Calculated properties

rubidium strontium antimonide RbSrSb (P4/nmm) | r²SCAN | formation energy per atom -0.96 eV/atom